Calculated properties

monoclinic ordered NiSi0.25Ge0.75 [Pm] by DFT-PBEsol => cell volume per atom 12.8 Å^3/atom
hexagonal ZnSe [P63/mmc] by r²SCAN+D3(BJ) => ΔH_f -0.52 eV atom⁻¹; vs lab value: ZnSe (F-43m): formation enthalpy = -163 kJ/mol (298 K)
trigonal CuAg [P3m1] by DFT-r2SCAN => density of states within about 0.2 eV of the Fermi energy 0.273 states/eV per atom, ⟨v_F⟩ 11.87 10⁵ m/s
hexagonal NbNaS2 [P63/mmc], +3% (10-10) biaxial strain, out-of-plane dimension fixed by PET-OMAD-S (machine-learned potential) => total energy per atom referenced to zero strain 16.19 meV/atom, mean in-plane stress σ_∥ (positive = tensile) 4.591 GPa